DFT results

According to rVV10, Cd2Pb4I11Br [Pm] (on the lattice of Sr2Pb4I11Br) has an average nearest-neighbor distance ⟨d_NN⟩ of 3.210 Å and a mean bond length between the Cd site and its 6 nearest neighbours of 3.098 Å.